According to ωB97M-V/SMD//B3LYP-D4, the aqueous cleavage of the Si-N bond of Si(OSiH3)2(NH2)-NHSiH3 (a cluster model of silicon oxynitride) by acid hydrolysis with H3O⁺ (3 further explicit waters, etchant at 1 mol/L, associative path) (remark: this method missed its lab check; ωB97M-V's Si-N barriers are far below those from measured etch rates) has a Gibbs free energy barrier at 25 °C (largest rise from the reactants or any preceding minimum) of 23.7 kJ mol⁻¹, a lg(k/s⁻¹) per bond from Eyring theory at 25 °C and c(etchant) = 1 mol/L of 8.6 and a log k_2 (Eyring, per bond, k_2 in M⁻¹ s⁻¹, 25 °C, infinite dilution) of 8.6.

At the LAK with a full core hole on r²SCAN geometries level, an O atom (of a hydroxyl; neighbours Ga at 1.92 Å (which has 4 O), Zn at 2.16 Å (5 O); H at 0.975 Å; 0.97 Å from the defect) at interstitial H (charge +1; as a hydroxyl; nearest metals Ga at 2.3 Å, Zn at 2.4 Å, Zn at 2.6 Å, In at 2.8 Å and In at 2.8 Å) in amorphous InGaZnO₄ (broadened by 1 eV, energy scale aligned to the experimental peak of ZnO) (remark: such values missed their lab check; a learned potential made the glass; includes a lasting rearrangement of the glass) shows an O K-edge onset energy (σ = 0.25 Mb) of 533.48 eV, an O K-edge absorption centroid position in the 528–548 eV window of 539.21 eV, an O K-edge XANES peak energy (peak 1 of 2) of 536.8 eV and an energy of the 2nd of 2 peaks in the O K-edge XANES of 542.7 eV.

At the r²SCAN-D4//ωB97X-D3(BJ) level, the protonolysis reaction IrCl₃(g) + HI(g) → IrCl₂I(g) + HCl(g) (remark: the same calculation in ωB97M-V missed its lab check on transition metals' reaction enthalpies; strong spin-orbit coupling is left out) shows a reaction enthalpy ΔH_r (298 K) of -51.6 kJ mol⁻¹.

At the HISS level, the Ga_N defect in wurtzite gallium(III) nitride (space group P6₃mc) (spin magnetic moments of 2 and 1 μB in charge states 0 and -1, respectively) (remark: such values missed their lab check) shows a PL FWHM (0 K, hole capture, initial charge -1) of 0.40 eV.

According to PBE0-D3(BJ)/SMD//B3LYP-D4 with 12 explicit outer waters, the aqueous half-reaction [Cu(H2O)6]²⁺ + e⁻ ⇌ [Cu(H2O)4]⁺ + 2 H2O (remark: the method's mean absolute error on like measurements is 0.19 V) has an E° vs SHE of 0.37 V.

At the ωB97M-V//ωB97X-D3(BJ) level, the gas-phase dissociation SnH2(iPr)⁻ → SnH2⁻ + iPr (remark: not checked against measurements) shows a reaction energy for dissociation at 0 K of 2.03 eV.

At the ωB97M-V/SMD//B3LYP-D4 level, the second transition state in the aqueous cleavage of the Si-O bond of Si(CH3)(OH)2-OH (a cluster model of a low-k organosilicate) by HF2⁻ (3 further explicit waters, etchant at 1 mol/L, associative path; at this point: 2 H transfers) shows a Si-O Wiberg bond order (bond to the leaving group) of 0.67, an IAO charge on the central Si atom of 1.82 e and an IAO-derived partial atomic charge on the O being displaced of -0.89 e.

At the r²SCAN+rVV10//rev-vdW-DF2 level, CH₃C(CH)CHC(CH₃)CH₂O on Ru(0001) (remark: the same calculation in rev-vdW-DF2 missed its lab check) shows an E_f [CH₄(g)/H₂O(g)/H₂(g) reference] of 4.99 eV.

At the rev-vdW-DF2 level, magnesium at the coincidence interface joining Cu(111) to a graphene bilayer (solute coverage of one atom per 0.66 nm², surface unit cells matched 12:13, relative rotation 16.1°, -1.5% and -1.5% strain on graphene) (remark: the same calculation in r2SCAN missed its lab check; an idealized interface, with no sites tried inside the graphene) shows a change in ideal cleavage energy per impurity atom with the impurity staying on graphene (Rice–Wang, negative if weakening) of 1.82 eV.

According to rev-vdW-DF2, NHNH adsorbed on Pt(111) has a change in zero-point energy upon adsorption of 0.08 eV, a Bader charge on the adsorbate (net) of -0.22 e, a ΔΦ (after minus before adsorption) at one adsorbate per 1.29 nm² of -0.72 eV and a largest harmonic frequency of the adsorbed species of 3310 cm-1.

According to r²SCAN ΔSCF, the V_Si–Zr_Si pair in quartz (silicon dioxide) (space group P3₂21) (charge 0, atom: O with 2 O at 1.44 to 1.48 Å and 1 Zr at 2.47 Å, part of the defect) (remark: such values missed their lab check; less sure, as charge may have moved towards the hole) has an O 1s core-level shift (CLS) referenced to the ideal bulk crystal of 3.81 eV and a final-state contribution to the O 1s core-level shift relative to the perfect crystal of -1.23 eV.

At the ωB97X-D3(BJ) level, gaseous GaEtCl (name: chloro(ethyl)gallium) shows a q_Hirshfeld(Ga) of 0.35 e, a net Hirshfeld charge on the Et ligand of -0.10 e, a q_Hirshfeld(Cl) of -0.26 e, a Hirshfeld ρ_s(Ga) of 0.67, a spin population (Hirshfeld) of the ethyl fragment of 0.24 and a Hirshfeld ρ_s(Cl) of 0.09.